First-principles data

[DFT (PBEsol)] orthorhombic ordered In0.5Al0.5P0.5As0.5 [Pmm2, orthorhombic], at a pressure of 6 GPa (remark: without LO-TO splitting): highest phonon wavenumber at q = 0 (without LO–TO splitting) = 450 1/cm
[r2SCAN meta-GGA] cubic ZnPd2Ag [Fm-3m, cubic]: electronic density of states near the Fermi level (within about 0.2 eV) = 0.186 states/eV per atom, Fermi velocity averaged over the Fermi surface = 9.655 10⁵ m/s
[vdW-DF-cx] Ir2ZnGa [Fm-3m]: average volume per atom = 13.8 Å³/atom
[DFT-LDA] tetragonal ordered LaNiSn0.5Si0.5As [P4mm, tetragonal]: electronic density of states near the Fermi level (within about 0.2 eV) = 0.614 states/eV per atom
[DFT (PBEsol)] tetragonal Ca2PdGa3Al4 [P-4m2, tetragonal]: electronic density of states near the Fermi level (within about 0.2 eV) = 0.334 states/eV per atom, G_VRH = 29.50 GPa, VRH Young's modulus = 77.75 GPa, C11 = 101.6 GPa, C12 = 49.23 GPa, C13 = 52.07 GPa
[HSE06 hybrid DFT] trigonal Ba3OS2 [P-3m1, trigonal], 33% unlike-species pairs, P3m1 ordering: calculated band gap Eg = 3.09 eV
[Stillinger-Weber (force field)] rhombohedral ordered Cd0.25Zn0.75S0.5Te0.5 [R3m, rhombohedral]: average volume per atom = 25.0 Å³/atom
[GW (G0W0@HSE06)] Na2Pt4SeS5 [Cm]: calculated band gap Eg = 2.09 eV
[r2SCAN meta-GGA] triclinic Cs4AuI2Cl [P-1, triclinic] (remark: doubtful): reciprocal of the direction-averaged inverse hole effective mass = 3.412 m₀
[vdW-DF-cx] cubic RhPt3 [Pm-3m, cubic], +1.2% equibiaxial strain in (001): average volume per atom = 14.9 Å³/atom
[DFT-LDA] orthorhombic C6H6O7 [P212121, orthorhombic]: reciprocal of the direction-averaged inverse hole effective mass = 6.914 m₀
[AK13] orthorhombic CsY2H7 [Cmmm, orthorhombic]: electron band mass = 1.17 m₀